Computed values

optB88-vdW run on trigonal Al9CuMoW [P312] finished: DOS within ~0.4 eV of EF = 0.470 states/eV per atom
LDA run on tetragonal Al7Cu3Ru4 [P4/mmm] (remark: doubtful: it includes the strain energy of another functional's geometry) finished: formation enthalpy = -0.52 eV per atom
HSE06 run on trigonal In2AuNi2 [P3m1], Pt(Au) (6-fold site), substitution level 1/6 (remark: doubtful: it includes the strain energy of another functional's geometry) finished: ΔE_sub = -0.20 eV
HSE06 run on monoclinic Ni5V(110) surface [C2/m], 12.5 Å thick layer finished: DOS within ~0.2 eV of EF = 0.517 states/eV per atom
GGA-PBEsol run on hexagonal ordered Hf0.5Ti0.5As0.5P0.5 [P-6m2] finished: DOS within ~0.4 eV of EF = 0.328 states/eV per atom
OFR2 run on TaCr2 [Fd-3m], Au substituting for Cr, 1 in 16 finished: DOS within ~0.4 eV of EF = 0.996 states/eV per atom
PET-OMat-S+D3(BJ) (machine-learned potential) run on triclinic TiS2I2 [P-1], 2D form, number of layers: 1 finished: energy of cleavage = 0.29 J/m²
r²SCAN run on tetragonal OsCs2Cl5Br(100) surface [I4mm], 7.3 Å thick layer finished: net magnetic moment μ = 0.22 μB per atom
OFR2 run on orthorhombic Al3Ag [Pmmn] finished: DOS within ~0.2 eV of EF = 0.292 states/eV per atom
r2SCAN+D3(BJ) run on baddeleyite-type titania, Cu(Ti), substitution level 1/8 finished: cell spin magnetic moment = 1 μB, largest on-site spin moment = 0.496 μB
GGA-PBEsol run on tetragonal MgKRbH4 [I4mm] finished: Voigt–Reuss–Hill shear modulus = 16.37 GPa, Hill-averaged Young's modulus = 39.34 GPa, second-order elastic constant C11 = 48.26 GPa, second-order elastic constant C12 = 13.59 GPa, second-order elastic constant C13 = 10.02 GPa
SevenNet-0 (machine-learned potential) run on tetragonal Co4Ca4B3C [I4mm] finished: incompressibility = 53 GPa
GGA-PBEsol run on Pb4CdS5 [I4], (110) surface, 19.4 Å film finished: ionization potential (IP) = 4.42 eV
r²SCAN run on Mn2Fe3Ge3 [R-3m] (remark: doubtful) finished: maximum phonon frequency at Γ (simulation cell) = 282.5 cm-1, orbital contribution to the magnetic moment of the most magnetic element = 0.020 μB, formation energy referenced to the Im-3m phases of Mn5Ge3 and Fe5Ge3 = 23.62 meV atom⁻¹
r²SCAN run on CaRhBi2 [P4/nmm], (100) surface, 6.8 Å film finished: DOS within ~0.2 eV of EF = 0.415 states/eV per atom
r²SCAN run on orthorhombic dichromium boride finished: DOS within ~0.4 eV of EF = 0.753 states/eV per atom
r²SCAN run on monoclinic SnGa3Pd [P21/m] finished: minimum interatomic distance = 2.516 Å
HSE06 run on monoclinic Al7Fe5La [C2], Pb(Al) (next to 7 Al, 6 Fe and 1 La), substitution level 1/14 finished: DOS within ~0.4 eV of EF = 0.288 states/eV per atom, spin polarisation near the Fermi level = -23.53 %, cell spin magnetic moment = 25.03 μB, largest on-site spin moment = 2.936 μB
WC run on triclinic In3N2P [P1] finished: calculated E_LUMO − E_HOMO = 0.000 eV
r²SCAN run on TaIr7 [Fm-3m], neutral C interstitial, 32-atom cell finished: max. displacement of host atoms = 0.187 Å
r²SCAN run on Cu2InAlSSe3 [P1], neutral S vacancy, 40-atom cell finished: mean outward displacement of first-shell atoms from the defect site = -0.209 Å, max. displacement of host atoms = 0.684 Å
LDA run on HfTi4C5 [I4/m], (110) surface, 9.8 Å film finished: DOS within ~0.2 eV of EF = 0.170 states/eV per atom
PET-OMat-S (machine-learned potential) run on YHfPt4Ga2 [P-6m2], (11-20) surface, 4.3 Å film finished: specific surface energy = 1.34 J/m²
HSE06 run on cubic Ni4CrZr [F-43m] (remark: not the ground state) finished: DOS within ~0.4 eV of EF = 0.441 states/eV per atom, spin polarisation near the Fermi level = -8.21 %, largest on-site spin moment = 3.916 μB